V(110)/W(110) interface between bcc V and bcc W, listed from the bottom up, matched at 9:8 surface cells, strained by up to 0.1%, each crystal's close-packed rows turned from the last one's by 19° / r2SCAN + Landauer transport (remark: this method missed its lab check; an idealized interface; its magnetic state is unsure) / mean electron reflectance for upward incidence from the lower V: 69.4 % / R̄ (incident from top W): 64.4 %